{"compound": "Na6CoSe4", "space_group": "P63mc", "system": "neutral Se vacancy (7-fold site), 44-atom cell", "method": "DFT (PBEsol)", "remark": "doubtful: the moment doesn't fit the electron count, so bands are partly filled on this k-mesh", "net spin moment of the cell [μB]": 10.11, "largest spin moment on one atom [μB]": 2.101}
{"compound": "Cl6 Cs2 Mn1", "space_group": "Fm-3m", "method": "SevenNet-0 (machine-learned potential)", "volume [Å³ per atom]": 31.8}